The (0001) surface of In₂Pd₂Sc (space group P-3m1) (16.4 Å film) was studied in r²SCAN, where its calculated bandgap energy equals 0.00 eV.

Within v2-sregTM, Zn substituting for Be (11-fold site) in Be4B (space group P4/nmm) (12.5% Zn) is found to have an electronic density of states near the Fermi level (within about 0.4 eV) of 0.101 states/eV per atom.

Within PBEsol, the (100) surface of AlAg₂Co₃ (space group C2/m) (16.2 Å film) (remark: doubtful: the cells may differ in a second way, such as a distortion that only some of them made, so their differences needn't come from the stated change) is found to have a vacuum work function of 4.33 eV.

A substitutional Bi impurity at the Hg site (BiHg) in Zn₂HgS₃ (space group P2₁) (1 in 4) was studied in BEEF-vdW (remark: doubtful: it includes the strain energy of another functional's geometry), where its energy of substitution equals 0.52 eV.

A substitutional Zn impurity at the Ge site (ZnGe) in Ni₂Ge (dinickel germanide) (space group P6₃/mmc) (1 in 12) was studied in PBEsol, where its energy of substitution equals 0.29 eV.

Within r2SCAN+SOC, a substitutional Ge impurity at the Pt site (GePt) (site 1 of 2) in AlPt₃ (space group I4/mcm) (1 in 24) (remark: doubtful: it includes the strain energy of another functional's geometry) is found to have an energy of substitution of -0.01 eV.

The (11-20) surface of Au₃Pt (space group P-6m2) (4.2 Å film) was studied in PET-MAD-S 1.6 (machine-learned potential), where its surface energy γ equals 1.34 J/m^2.

A neutral H interstitial in BaIrGa2 (space group P63/mmc) (32-atom cell) was studied in HSEsol, where its electronic density of states near the Fermi level (within about 0.4 eV) equals 0.521 states/eV per atom.